delafossite CuInO2 (R-3m) was studied in HSE06, where its calculated lowest direct bandgap equals 2.65 eV, its calculated E_g^SOC equals 1.70 eV, its crystallographic density D_x equals 6.37 g cm⁻³ and its energy relative to the most stable decomposition products equals -9 meV/atom.